DFT (PBE) gives the HS–Si–CH2–Si–F surface dimer a strain plus steric repulsion energy of 0.53 eV per dimer and an ionisation energy of 4.71 eV. DFT (PBE) gives the Si(NH)–O–Si dimer capped with NC on the left and H on the right (−1% strain) a strain plus steric repulsion energy of 1.19 eV per dimer and an ionisation energy of 6.77 eV.